First-principles data

[r2SCAN+rVV10] adsorbate-free Ru(0001), surface Ru atom (bonded to 9 Ru, and to I of the adsorbate; level with the adsorbate-free surface's top heavy atom; one of 3 alike) beside reacted HI (split into I (on Ru) and H (on Ru)), coverage 0.99 × 10¹⁴ cm⁻² (remark: other products may be lower): min. Ru-Ru bond distance = 2.58 Å, largest bonded Ru–Ru distance = 2.73 Å, bond length between surface Ru and adsorbate I = 2.71 Å